DFT results

crystal; case; theory; remark; C_Q(¹¹⁵In) [MHz]
amorphous InGaZnO4 of low density (4.75 g/cm³); "In atom (bonded to 4 O and 1 H; to 5 O without the defect; 2.15 Å from the defect) at an O vacancy holding one H (charge +1; as H on metal; the missing O was bonded to 2 In and 1 Ga; nearest metals Ga at 1.8 Å, In at 2.3 Å, In at 2.7 Å, Zn at 3.2 Å and In at 3.5 Å)"; LAK on r2SCAN geometries; "such values missed their lab check, which had only other elements; a learned potential made the glass"; 489